First-principles data

| Crystal | Symmetry | Theory | B_0 [GPa] |
|---|---|---|---|
| orthorhombic Mo2NiRh | Pmmn, no. 59 | r²SCAN | 272 |
| NbRu6Al5 | Immm | r²SCAN | 229 |